Calculated properties

## Rb<sub>2</sub>CuMnCl<sub>6</sub> (P-3m1, No. 164)
revTPSS results
DOS near E<sub>F</sub> (about ±0.2 eV): 0.770 states/eV per atom
spin polarisation near the Fermi level: -14.35 %
largest atomic spin magnetic moment: 4.157 Bohr magnetons

## GaSnBi (I4mm), -1% biaxial strain in the (100) plane
SCAN results
DOS near E<sub>F</sub> (about ±0.2 eV): 0.492 states/eV per atom
average Fermi velocity: 11.16 10⁵ m/s

## FeRh4ZnSn2 (P4/mmm)
GGA-PBEsol results
remark: not the ground state
DOS near E<sub>F</sub> (about ±0.2 eV): 0.630 states/eV per atom
spin polarisation near the Fermi level: -59.86 %
largest atomic spin magnetic moment: 3.081 Bohr magnetons
magnetocrystalline anisotropy per atom (positive favours an easy axis over an easy plane): -0.053 meV/atom
E<sub>MCA</sub>/V (easy axis positive): -0.575 MJ/m³
orbital magnetic moment of the most magnetic element: 0.105 Bohr magnetons

## NiCuAl (Imma, No. 74), at p = 1.5 GPa
HSEsol results
remark: doubtful: the k-mesh, or the interpolation on it, may be too coarse
DOS near E<sub>F</sub> (about ±0.2 eV): 0.373 states/eV per atom

## WPd<sub>6</sub>Ga (P4/mmm, No. 123), +2% (100) biaxial strain
GGA-PBEsol results
DOS near E<sub>F</sub> (about ±0.2 eV): 0.691 states/eV per atom
strain energy per atom: 8.842 meV/atom
average of the two in-plane principal stresses (tension taken as positive): 4.856 GPa

## ZrMg2Ga (I4/mmm), on the lattice of ZrIn2Ga
r²SCAN results
DOS near E<sub>F</sub> (about ±0.2 eV): 1.009 states/eV per atom
average Fermi velocity: 3.201 10⁵ m/s

## MoRu<sub>2</sub> (C2/m, No. 12), under uniaxial strain of +2% in the [100] direction
WC results
DOS near E<sub>F</sub> (about ±0.2 eV): 0.847 states/eV per atom

## IrCo<sub>2</sub>RuSi<sub>4</sub> (Pmmm, No. 47)
HSE06 results
DOS near E<sub>F</sub> (about ±0.2 eV): 0.212 states/eV per atom

## Bi<sub>3</sub>Se<sub>4</sub> (R-3m, No. 166), -1% (0001) biaxial strain
LDA results
DOS near E<sub>F</sub> (about ±0.2 eV): 0.448 states/eV per atom
strain energy per atom: 1.305 meV/atom
average of the two in-plane principal stresses (tension taken as positive): -0.706 GPa

## PtTa2S4Se2 (C2/m), at 3 GPa
rev-vdW-DF2 results
DOS near E<sub>F</sub> (about ±0.2 eV): 0.158 states/eV per atom

## Ag<sub>4</sub>Au<sub>5</sub>Zn (P2/m, No. 10)
HSEsol results
DOS near E<sub>F</sub> (about ±0.2 eV): 0.238 states/eV per atom

## TiNi<sub>2</sub>Ga (P4/mmm, No. 123), +1.6% (001) biaxial strain
HSE06 results
DOS near E<sub>F</sub> (about ±0.2 eV): 0.525 states/eV per atom
average Fermi velocity: 3.652 10⁵ m/s

## ordered PtIn<sub>0.75</sub>Ga<sub>0.25</sub> (I4/mmm, No. 139)
rev-vdW-DF2 results
DOS near E<sub>F</sub> (about ±0.2 eV): 0.393 states/eV per atom

## CoAu2Sn2 (P3m1)
OFR2 results
remark: doubtful: it relaxed to a cell whose proportions differ from the given one's by over 8%
DOS near E<sub>F</sub> (about ±0.2 eV): 0.527 states/eV per atom

## Au5Al3 (P4/mmm)
r2SCAN+SOC results
DOS near E<sub>F</sub> (about ±0.2 eV): 0.220 states/eV per atom

## Hf<sub>3</sub>Pd (Pm-3n, No. 223)
HSE06 results
DOS near E<sub>F</sub> (about ±0.2 eV): 0.756 states/eV per atom